Calculated properties

With r2SCAN, we obtain for FeIr₂Zn (P-6m2) a magnetic moment of 0.00 μB per atom.